Simulation summary

crystal	space group	case	functional	remark	result
ordered Sr0.8Ca0.2Te	I4/mmm, No. 139	-	MACE-MPA-0 (machine-learned potential)	without LO-TO splitting	highest Γ-point phonon frequency 157 cm⁻¹
PdAuSnBi	P3m1, No. 156	(11-20) facet, 4.3 Å thick	PBEsol+DMFT	-	calculated energy band gap 0.00 eV
alpha-titanium	P63/mmc, No. 194	Ga at a substitutional site, 1/36 substitution	optPBE-vdW	-	energy of substitution -0.99 eV
Sc3SnO	P4/mbm, No. 127	(100) facet, 6.2 Å thick	DFT (PBEsol)	doubtful: this method may have relaxed the cell to another structure than the given one	WF 2.86 eV
wolfram	-	La at a substitutional site, 6.25% La doping	hybrid DFT (HSE06)	-	density of electronic states g(E) within roughly 0.4 eV on either side of the Fermi level 0.403 states/eV per atom
Zr2TiAu	P4/mmm, No. 123	(110) facet, 6.6 Å thick	BEEF-vdW	-	WF 3.97 eV
PS2	P-3m1	-	r²SCAN+D3(BJ)	-	incompressibility 50 GPa
ordered CdS0.75Se0.25	R3m, No. 160	Hg-on-Cd substitution (site 1 of 8), 1/24 substitution	DFT (r2SCAN)	-	energy of substitution 1.20 eV